Compound & Symmetry & Functional & Result \\
\hline
YCu$_{2}$ScO$_{2}$Se$_{2}$ & P4mm, tetragonal & HSE06+SOC & intrinsic electrical conductivity in the a direction divided by the relaxation time at 900 K 2.4e-05 ×10¹⁸ per Ω m s; intrinsic electrical conductivity in the c direction divided by the relaxation time at 900 K 1.8e-05 ×10¹⁸ per Ω m s \\
CuSeCl & Cmce, orthorhombic & r²SCAN+rVV10 shifted to the HSE06 gap & index of refraction at 589 nm 1.28 \\